Simulation summary

RPBE run on a single Mn adatom on Mo(211) (remark: the same calculation in r2SCAN+rVV10 missed its lab check on barriers) finished: surface migration energy by the hopping mechanism, easiest direction = 0.327 eV, energy barrier for the exchange mechanism with a surface atom = 1.444 eV